Simulation summary

Crystal & Theory & Remark & Interface distance d$_{int}$ [angstrom] \\
\hline
Ru(0001)/SrO-terminated SrTiO$_{3}$(001) interface & r²SCAN+rVV10 & the interface didn't stay intact & 2.47 \\
Pd(111)/baddeleyite-structured HfO$_{2}$(001) interface & r²SCAN+rVV10 & - & 1.67 \\
CoAl(110) on NaTaO3(001) (orthorhombic perovskite structure) & r²SCAN+rVV10 & - & 1.35 \\
Ni(001)/Zr-terminated SrZrO$_{3}$(101) interface & r²SCAN+rVV10 & - & 1.66 \\
Ni(001)/tetragonal zirconia-structured ZrO$_{2}$(101) interface & r²SCAN+rVV10 & - & 1.56 \\
Ni(111)/MgSiN$_{2}$(100) interface & r²SCAN+rVV10 & - & 1.79 \\
Os(0001) on GeO2(110) (rutile structure) & r²SCAN+rVV10 & - & 2.01 \\
NiAl(110)/baddeleyite-structured ZrO$_{2}$(−111) interface & r²SCAN+rVV10 & - & 1.60 \\
Ti(0001)/LaScO$_{3}$(010) interface & r²SCAN+rVV10 & - & 1.23 \\
Re(0001)/β-silicon nitride-structured Si$_{3}$N$_{4}$(0001) interface & r²SCAN+rVV10 & - & 1.88 \\
Ta(110)/C49-structured TiSi$_{2}$(111) interface & r²SCAN+rVV10 & - & 1.53 \\
Bi(0001)/corundum-structured Al$_{2}$O$_{3}$(01−12) interface & r²SCAN+rVV10 & - & 2.76 \\
Au(111)/Ca-terminated CaZrO$_{3}$(010) interface & r²SCAN+rVV10 & - & 2.52 \\
Pt(111)/TeO$_{2}$(101) interface & r²SCAN+rVV10 & - & 2.11 \\
Cd(0001)/Si-terminated La$_{2}$SiO$_{5}$(010) interface & r²SCAN+rVV10 & - & 2.33 \\
Bi(0001)/YVO$_{4}$(110) interface & r²SCAN+rVV10 & - & 2.73 \\